First-principles data

rhombohedral Zr2Ta3Fe (R-3m) by r²SCAN → mean Bader basin volume (Zr) 15.8 Å³, mean Bader basin volume (Ta) 20.8 Å³, mean Bader basin volume (Fe) 18.4 Å³
rhombohedral La8NTe3S3 (R-3m) by r2SCAN+rVV10 → plasma frequency 1.42 eV, rms Fermi velocity 2.57 ×10⁵ m/s, resistivity times mean free path 75.4 ×10⁻¹⁶ Ω m², lowest plasma frequency 0.93 eV, highest plasma frequency 1.62 eV, resistivity times mean free path along best axis 62.4 ×10⁻¹⁶ Ω m²
monoclinic La2CuP2O (C2/m) by r2SCAN shifted to the HSE06 gap → refractive index at 589 nm (along b) 3.15, refractive index at 589 nm (perpendicular to the bc plane) 3.07, refractive index at 589 nm (along c) 3.70
monoclinic NiGa2S4 (C2) by r²SCAN → mean electron effective mass 7.10 electron masses
orthorhombic BaBr2 (Pnma) by r2SCAN+rVV10 → electron mass (along c) 0.62 m_e, electron mass (along a) 0.65 m_e, electron mass (along b) 0.71 m_e
hexagonal TaWGe (P-62m) by r²SCAN → resistivity times mean free path along worst axis 44.6 ×10⁻¹⁶ Ω m²
monoclinic CsScP2SeS6 (C2) by r2SCAN with spin–orbit coupling → valence spin splitting 13 meV, valence spin splitting coefficient α 0.10 eV Å, conduction spin splitting 0.00 meV, conduction spin splitting coefficient α 0.13 eV Å
rhombohedral WMnFe (R-3m) by r²SCAN → net magnetic moment 0.2 μB per atom